Computed values

[r²SCAN] Mo2Pd6Pt (C2/m, No. 12): Mo 4d PDOS per atom integrated over occupied states = 5.1, centroid of the occupied Mo 4d PDOS (EF = 0) = -2.90 eV, Pd 4d PDOS per atom integrated over occupied states = 9.2, centroid of the occupied Pd 4d PDOS (EF = 0) = -3.26 eV, Pt 5d PDOS per atom integrated over occupied states = 8.9, centroid of the occupied Pt 5d PDOS (EF = 0) = -3.65 eV
[r²SCAN] Y6NiCu2 (Immm, No. 71): Y 4d PDOS per atom integrated over occupied states = 2.1, centroid of the occupied Y 4d PDOS (EF = 0) = -1.40 eV, Ni 3d PDOS per atom integrated over occupied states = 8.8, centroid of the occupied Ni 3d PDOS (EF = 0) = -1.82 eV, Cu 3d PDOS per atom integrated over occupied states = 9.7, centroid of the occupied Cu 3d PDOS (EF = 0) = -3.43 eV
[r2SCAN+U+rVV10] In2VCl2F2 (C2/m, No. 12): Cl 3p PDOS per atom integrated over occupied states = 5.5, chlorine 3p band centre (filled states only, valence band top at zero) = -4.16 eV, F 2p PDOS per atom integrated over occupied states = 5.6, fluorine 2p band centre (filled states only, valence band top at zero) = -6.04 eV
[r2SCAN+U] Cs3WCl2F6 (C2/m, No. 12): F 2p PDOS per atom integrated over occupied states = 5.5, fluorine 2p band centre (filled states only, valence band top at zero) = -4.93 eV
[r²SCAN] LaZnAsN (R3m): As 4s PDOS per atom integrated over occupied states = 1.8, centroid of the occupied As 4s PDOS (EF = 0) = -10.17 eV, As 4p PDOS per atom integrated over occupied states = 4.0, centroid of the occupied As 4p PDOS (EF = 0) = -1.76 eV, N 2p PDOS per atom integrated over occupied states = 4.1, centroid of the occupied N 2p PDOS (EF = 0) = -1.58 eV
[r²SCAN] MnAgAu4Al2 (R-3m, No. 166): Mn 3d PDOS per atom integrated over occupied states = 5.6, centroid of the occupied Mn 3d PDOS (EF = 0) = -3.36 eV, Ag 4d PDOS per atom integrated over occupied states = 9.8, centroid of the occupied Ag 4d PDOS (EF = 0) = -5.02 eV, Au 5d PDOS per atom integrated over occupied states = 9.7, centroid of the occupied Au 5d PDOS (EF = 0) = -5.35 eV
[r²SCAN] Zr6ZnSn2 (P-62m, No. 189): Zr 4d PDOS per atom integrated over occupied states = 3.1, centroid of the occupied Zr 4d PDOS (EF = 0) = -1.22 eV, Zn 3d PDOS per atom integrated over occupied states = 9.9, centroid of the occupied Zn 3d PDOS (EF = 0) = -7.08 eV, Sn 5s PDOS per atom integrated over occupied states = 1.3, centroid of the occupied Sn 5s PDOS (EF = 0) = -7.69 eV
[r²SCAN] LaSc3Cu8 (P3m1, No. 156): La 5d PDOS per atom integrated over occupied states = 3.0, centroid of the occupied La 5d PDOS (EF = 0) = -2.42 eV, La 4f PDOS per atom integrated over occupied states = 0.2, centroid of the occupied La 4f PDOS (EF = 0) = -1.82 eV, Sc 3d PDOS per atom integrated over occupied states = 1.9, centroid of the occupied Sc 3d PDOS (EF = 0) = -1.92 eV
[r²SCAN] Mg12ZnGa3 (P4/mmm, No. 123): Zn 3d PDOS per atom integrated over occupied states = 10, centroid of the occupied Zn 3d PDOS (EF = 0) = -7.38 eV, Ga 4s PDOS per atom integrated over occupied states = 1.7, centroid of the occupied Ga 4s PDOS (EF = 0) = -6.09 eV, Ga 4p PDOS per atom integrated over occupied states = 3.6, centroid of the occupied Ga 4p PDOS (EF = 0) = -2.46 eV
[r²SCAN] Sc3CSb (Cmmm): Sb 5p PDOS per atom integrated over occupied states = 4.0, centroid of the occupied Sb 5p PDOS (EF = 0) = -3.57 eV
[r²SCAN] MoRhPd (I4mm, No. 107): Mo 4d PDOS per atom integrated over occupied states = 5.1, centroid of the occupied Mo 4d PDOS (EF = 0) = -2.90 eV, Rh 4d PDOS per atom integrated over occupied states = 8.2, centroid of the occupied Rh 4d PDOS (EF = 0) = -2.87 eV, Pd 4d PDOS per atom integrated over occupied states = 9.2, centroid of the occupied Pd 4d PDOS (EF = 0) = -3.47 eV
[r2SCAN+rVV10] SrEuZnTe3 (Cmcm, No. 63): Eu 5d PDOS per atom integrated over occupied states = 1.5, Eu 4f PDOS per atom integrated over occupied states = 7.0, europium 4f band centre (filled states only, valence band top at zero) = -0.17 eV, Zn 3d PDOS per atom integrated over occupied states = 10, zinc 3d band centre (filled states only, valence band top at zero) = -8.43 eV, Te 5s PDOS per atom integrated over occupied states = 1.8